First-principles data

hexagonal Pt2CaBa [P-6m2] was studied in DFT-r2SCAN, where its modulus of rigidity (G) equals 21.7 GPa, its Young modulus equals 58.0 GPa, its Poisson's coefficient ν equals 0.34, its mass density equals 8.60 g/cm^3, its hydrostatic bulk modulus equals 58.3 GPa and its elastic anisotropy (universal index) equals 0.25.